Simulation summary

[LAK on r²SCAN geometries] amorphous InGaZnO4 (cooled at 270 K/ps), O atom (bonded to 2 In and 1 Ga; 3.14 Å from the defect) at an O vacancy (charge +2; the missing O was bonded to 1 In, 1 Ga and 1 Zn; nearest metals Zn at 2.1 Å, In at 2.5 Å, Ga at 3.0 Å, Ga at 3.1 Å and Ga at 3.5 Å) (remark: such values missed their lab check; a learned potential made the glass): ¹⁷O quadrupolar coupling constant C_Q = 4.16 MHz
[PBEsol ΔSCF on r²SCAN geometries] α-quartz SiO2 (P3221), interstitial B, charge +1, atom: B with 3 O at 1.31 to 1.52 Å, part of the defect (remark: such values missed their lab check, which had only other elements): B 1s core-level shift with respect to B_Si in the -1 charge state = 2.89 eV